formula  symmetry  case  method  remark  result
reaction ScCp2Cl* → Sc(cyclo[CCHCHCHCH])CpCl* + H* on Al/Sc-terminated Al3Sc(111) precovered with 3.4 CH3CH(CH2)CH3 per nm²  -  simulation cell of 2.03 nm² in the surface plane  rev-vdW-DF2  this method missed its lab check on clean surfaces' barriers  E_a from the adsorbed reactant 1.58 eV; energy of the activated complex relative to the reactant in the gas phase 1.06 eV
beta-Ga2O3  C2/m  Li on Ga's site next to a vacancy of O, charge +1, spin 1/2, on the Ga site with 4 O at a mean 1.84 Å and the O site with 3 Ga at a mean 1.91 Å, about C1 symmetry, nucleus: Ga with 6 O at 1.92 to 2.07 Å, 2.03 Å from the atom with the most spin  r2SCAN on HSE06 geometries  -  C_Q(⁶⁹Ga) -9.45 MHz; spin density integrated over the atom's Voronoi cell -0.007 electrons
HfZrO4  Pc  Al substitutional on Hf (Al_Hf), spin state with total moment 2 μB for defect charge +1 and 1 μB for defect charge 0  DD-r2SCAN  the same atoms are lower as another defect; the host also self-traps holes; from an extrapolated curve; such barriers missed their lab check, and real ones can be far lower  classical hole trapping barrier from configuration-coordinate potential energy curves, defect charge 0 before capture 0.02 eV; ΔE_b for h⁺ capture (Marcus), initial charge state 0 0.04 eV
Pt  Fm-3m  A-type step on the (111) surface, no reconstruction, monolayer-high, from the (112) vicinal surface with 6.4 Å wide terraces  DFT-PBEsol  such dipoles came out smaller than the few measured ones  step dipole per period along the edge (positive values lower the work function) 0.077 D